H-covered Si(111), reaction Si3H8(g) + H* → Si2H5* + SiH4(g) (exchange with a surface group; the molecule's Si atom gives one of its own H atoms to the leaving group, and takes the surface's) at a surface Si atom, 1.15 nm² cell by HSE06-D3(BJ)//r²SCAN+rVV10 (remark: its k-points omit Γ, so the gap may be too wide) → theoretical gap of the thin slab with its surface states (before the step) 1.68 eV, highest occupied level of the slab (before the step, relative to vacuum) -5.24 eV, lowest unoccupied level of the slab (before the step, relative to vacuum) -3.56 eV, theoretical gap of the thin slab with its surface states (after the step, with any gaseous product gone) 1.68 eV, highest occupied level of the slab (after the step, with any gaseous product gone, relative to vacuum) -5.23 eV, lowest unoccupied level of the slab (after the step, with any gaseous product gone, relative to vacuum) -3.55 eV
α-cristobalite SiO2(101) with 4.9 single silanols per nm², reaction O-SiH2(NHtBu)* + H → O-SiH(NHtBu)* + H2 (hydrogen abstraction by a radical; following O-H* + SiH2(NHtBu)2 → O-SiH2(NHtBu)* + tBuNH2; the grafted Si is bonded to one O of the surface), 1.63 nm² cell by HSE06-D3(BJ)//r²SCAN+rVV10 → theoretical gap of the thin slab with its surface states (before the step) 6.12 eV, highest occupied level of the slab (before the step, relative to vacuum) -7.12 eV, lowest unoccupied level of the slab (before the step, relative to vacuum) -1.00 eV, theoretical gap of the thin slab with its surface states (after the step, with any gaseous product gone) 2.91 eV, highest occupied level of the slab (after the step, with any gaseous product gone, relative to vacuum) -5.34 eV, lowest unoccupied level of the slab (after the step, with any gaseous product gone, relative to vacuum) -2.43 eV
β-Si3N4(0001) with 6.0 Cl and 6.0 NH per nm², etch step (*N)2(*NH)SiCl + HF(g) + HF(g) → (*N)2(*NH)SiF + HCl(g) + HF(g) (HF replacing Cl, with a second HF as the proton's relay), 1.50 nm² cell by HSE06-D3(BJ)//r²SCAN+rVV10 (remark: one edge is a state of the slab's back) → theoretical gap of the thin slab with its surface states (before the step) 4.97 eV, highest occupied level of the slab (before the step, relative to vacuum) -7.06 eV, lowest unoccupied level of the slab (before the step, relative to vacuum) -2.09 eV, theoretical gap of the thin slab with its surface states (at the transition state) 4.97 eV, theoretical gap of the thin slab with its surface states (after the step, with any gaseous product gone) 4.97 eV, highest occupied level of the slab (after the step, with any gaseous product gone, relative to vacuum) -7.06 eV